DFT results

We ran optB88-vdW//rev-vdW-DF2 on the reaction Hf(cyclo[CCHCHCHCH])* → Hf* + cyclo[CCHCHCHCH]* on Hf/N-terminated HfN(100) (remark: this method puts whole depositions too far uphill; the program warned about an electronic state) and found that its reaction energy with each species adsorbed separately is 1.38 eV. We ran optB88-vdW//r2SCAN+rVV10 on an inhibitor layer of dichlorodimethylsilane (bound by SiMe2Cl2 + H* → SiC2H6Cl* + HCl) on methylated amorphous SiO2 (a model of SiOCH), with 2.8 Si-CH3 and 1.4 OH per nm² (1.45 nm² cell) (remark: r2SCAN+rVV10 missed its lab check on layers' densities and losses; another form might fill its gaps; one patch of a glass that a learned potential made; the slab may have a lower form; this layer may not form) and found that its reaction energy per molecule for raising the grafting density from 0 to 0.7 nm⁻² is -0.53 eV and its reaction energy per molecule for raising the grafting density from 0.7 to 1.4 nm⁻² is 0.65 eV. When an O atom (bonded to 3 In and 1 Zn at 2.06 to 2.30 Å) (the higher in coupling of 2 such) in a-InGaZnO4 model prepared by cooling at 270 K/ps (defect-free, quenched sample 4) is calculated with DFT (r2SCAN) (remark: such values missed their lab check; a learned potential made the glass), the ¹⁷O quadrupolar coupling constant C_Q is 1.90 MHz and the electric field gradient asymmetry parameter is 0.82. We ran RPBE//rev-vdW-DF2 on the reaction MoF5(g) + 5/3 (CH3)2NNH2(g) → Mo(s) + 5/3 CH3NCH2(g) + 5/6 N2(g) + 5 HF(g) (remark: this method missed its lab check, putting depositions too far uphill) and found that its reaction energy without zero-point or thermal corrections is 1.02 eV, its thermodynamic driving force as ΔG of reaction at 200 °C, each gas at 1 bar is -2.50 eV, its thermodynamic driving force as ΔG of reaction at 300 °C, each gas at 1 bar is -3.16 eV and its thermodynamic driving force as ΔG of reaction at 400 °C, each gas at 1 bar is -3.83 eV. We ran r2SCAN+rVV10 on the reaction B-C + H2O → B-OH + H-C of one molecule with one B-C bond in amorphous SiBCN with 8% H (modelled as Si28B24N54C8H10) (at one 1.55 Å bond picked as typical, with the attacked B bonded to 2 N and 1 C, and the leaving C to 2 B and 2 Si at angles of 99°, 111° and 118° to the bond, in the product) (remark: the glass is a bond-switching model) and found that its B(attacked)–C(leaving) distance is 2.63 Å, its B···O separation of the attacked centre and the guest molecule's O is 1.37 Å, its O(molecule)–H(transferred) distance is 2.53 Å and its separation between the departing carbon and the hydrogen being transferred is 1.06 Å. We ran a collision-limit estimate on PBE0-D3(BJ) on the gas-phase reaction BH2(vinyl) → BH2 + vinyl (remark: not checked against measurements) and found that its upper limit of log10 k∞ (k∞ in s⁻¹) at 200 °C is -34.5, its upper limit of log10 k∞ (k∞ in s⁻¹) at 300 °C is -25.2 and its upper limit of log10 k∞ (k∞ in s⁻¹) at 400 °C is -18.7. When hydroxylated bixbyite In2O3(111), with 3.4 bridging OH per nm², after adsorbing 3.4 HCl per nm² (1.78 nm² cell) is calculated with rev-vdW-DF2//r2SCAN+rVV10 (remark: a rebuilt layer, which a real surface needn't reach), the vacuum level offset between the modified and unmodified surfaces (modified minus unmodified), referenced to the bulk-like region of the slab is 1.45 eV. We ran r2SCAN+rVV10 on the ligand transfer F* + Zn(C2H5)2 → C2H5* + ZnF(C2H5), which hands C2H5 to a top Hf atom (originally bonded to 5 F and 3 O) on fluorinated (-111) surface of monoclinic HfO2 with 18.3 F atoms per nm² (1.31 nm² cell) (remark: this method missed its lab check on barriers; a higher saddle may lie on the way; the starting site has a lower form; the surface is metastable, as it has a lower form) and found that its activation energy from the adsorbed state is 0.17 eV, its energy of the transition state relative to the isolated reactants is -0.40 eV, its E_a,rev (from the adsorbed products) is 0.15 eV and its effective activation energy E_a,eff (largest uphill climb from any state to a later one, desorption included) is 1.65 eV.